[LDA] TiPdNiSn(110) [F-43m], 8.8-Å-thick slab: density of electronic states g(E) within roughly 0.2 eV on either side of the Fermi level = 0.922 states/eV per atom
[GGA-PBEsol] PtPd₅(100) [C2/m], 6.7-Å-thick slab: density of electronic states g(E) within roughly 0.2 eV on either side of the Fermi level = 2.341 states/eV per atom